{"formula": "Hf", "sg": "P63/mmc", "case": "B trapped at a vacancy, B next to 6 Hf", "xc": "r2SCAN", "shortest boron-hafnium distance [Å]": 2.26, "shortest distance from B to the ideal lattice position of a remaining Hf atom [Å]": 2.18, "B displacement from the center of the nearest Hf vacancy [Å]": 3.8}